Task: estimate the DFT (r2SCAN) result for Sn on In's site in InAl7N8 (space group Cm) (an ordered alloy).
Answer: distance from the Sn atom to its nearest neighbour, N (charge +1) 2.03 Å and displacement of the Sn atom from the lattice site (charge +1) 0.02 Å